DFT results

An O atom (bonded to 2 In and 1 Ga at 1.85 to 2.20 Å) in amorphous InGaZnO4 (cooled at 3 K/ps) (defect-free, quenched sample 4) was studied in LAK on r2SCAN geometries (remark: such values missed their lab check; a learned potential made the glass), where its oxygen-17 quadrupolar coupling C_Q equals 4.94 MHz.